{"formula": "(2×1)-reconstructed Si(100) surface with each dimer atom capped by one H", "case": "surface Si atom (bonded to 4 Si; 1.2 Å below the surface's top heavy atom; one of 8 alike)", "xc": "r2SCAN+rVV10", "shortest bond length Si-Si [Å]": 2.35, "longest bond length Si-Si [Å]": 2.38}